{"compound": "thermal ALD of NiSi on Ni/Si-terminated NiSi(111) from Ni(iPr-amd)2, then Si2Cl6, then H2", "system": "doses: 10 Pa for 2 s then 100 Pa for 10 s then 100 Pa for 10 s, with 5 s purges, iPr-amd: N,N'-diisopropylacetamidinate", "method": "a mean-field microkinetic model on rev-vdW-DF2 (worse than guessing on published processes)", "remark": "this model missed its lab check; growth from the precursor alone may be false; the precursor already loosens a ligand as it lands; the model has no sink for the precursor's carbon, so any that stays limits growth; self-limited growth, off the film's composition", "net number of Ni atoms deposited per unit area per cycle at 400 °C [atoms/nm²]": 1.5, "net number of Si atoms deposited per unit area per cycle at 400 °C [atoms/nm²]": 0.00}